Calculated properties

When Al_Ti–Vac_O in tetragonal SrTiO3 (charge +2, spin 1/2, on the O site with 4 Sr and 2 Ti at a mean 2.49 Å, about C1 symmetry, nucleus: Al with 5 O at 1.78 to 1.85 Å, part of the defect, 1.84 Å from the atom with the most spin) is calculated with HSE06 (remark: some of the distortion may be the host's own; the isotropic part lacks core polarization), the ²⁷Al isotropic hyperfine coupling constant is -31.0 MHz and the axial part b of the aluminum-27 hyperfine interaction (A∥ = A_iso + 2b) is -0.76 MHz.